With WC, we obtain for the Ta-Nb-Ir compound Ta2NbIr (space group Fm-3m) a near-Fermi-level density of states (DOS, window half-width ≈ 0.4 eV) of 0.550 states/eV per atom.
With PET-OMAD-S+D3(BJ) (machine-learned potential), we obtain for CdZn4S4Te (space group R3m) a min. optical phonon freq. at Γ (imag. as negative) of 27.99 cm⁻¹.